Crystal & Case & Functional & Lattice constant a [Å] & Lattice constant b [Å] & Mean distance to the nearest neighbour [Å] & Height between the outermost atoms [Å] & Shortest distance from Sb to its first shell of neighbours [Å] & Longest distance from Sb to its first shell of neighbours [Å] \\
\hline
BiSb$_3$S$_6$ & ultrathin sheet, uniaxially strained in-plane by +0.5%, normal to a shortest lattice vector & DFT (PBE) & 3.863 & 20.53 & 2.515 & 6.059 & 2.439 & 2.888 \\